Calculated properties

| Compound | Symmetry | Case | Theory | Result |
|---|---|---|---|---|
| scandium aluminate | R3c, #161 | - | SevenNet-l3i5+D3(BJ) (machine-learned potential) | frequency of the lowest Γ-point optical mode (negative values denote imaginary frequencies) 235.2 1/cm |
| Sn4Ge2HfSiO16 | Fmmm, #69 | shear strain of +3.6% between the [001] and [010] directions | PBE | calculated energy band gap 1.1 eV |